{"compound": "Ag₈CeLa₇O₁₆", "space_group": "R3̄m, #166", "method": "B3LYP", "theoretical band gap [eV]": 2.55}
{"compound": "PbLu2O2", "space_group": "I4/mmm", "method": "r2SCAN meta-GGA", "theoretical band gap [eV]": 0.00}
{"compound": "Hg2CdO2(SO4)", "space_group": "P-1", "method": "HSE06 hybrid DFT", "theoretical band gap [eV]": 3.08}
{"compound": "Ga₂Mg₄Ac", "space_group": "Cmmm, #65", "method": "r2SCAN meta-GGA", "theoretical band gap [eV]": 0.00}
{"compound": "CsAsTe₂", "space_group": "P2₁/c, #14", "method": "HSE06 hybrid DFT", "theoretical band gap [eV]": 1.05}
{"compound": "Sn₄Co₂Fe", "space_group": "C2/m, #12", "method": "r2SCANh", "theoretical band gap [eV]": 0.00}
{"compound": "Dy2O3", "space_group": "Ia-3", "method": "an optimally tuned hybrid", "remark": "4f levels left out", "theoretical band gap [eV]": 6.35, "measured": "band gap 4.9 eV"}
{"compound": "CuAu-I Ga₀.₅Al₀.₅As", "method": "DD-r2SCANH with spin-orbit coupling", "theoretical band gap [eV]": 1.84}